* short-circuited Pt(111)/wurtzite AlN(0001)/Pt(111) capacitor, 8 cation planes thick, fcc Pt strained to fit the film, abrupt single-domain model, with 1/3 N removed for each outermost cation at its top interface, polarized away from the top interface: r2SCAN+rVV10 (remark: not checked against measurements; an electrode reconstructed; an electrode reconstructed in the reference capacitor; includes any change in the interface's reconstruction) energy change from the stoichiometric interface (relative to N2 at 0 K, uncorrected) 1.80 eV per N removed